Calculated properties

Ta5N6 (P63/mcm), Fe on N's site by PBEsol on r2SCAN geometries (remark: not checked against measurements) => heat of solution of iron (references: bulk Fe, N2) 3.62 eV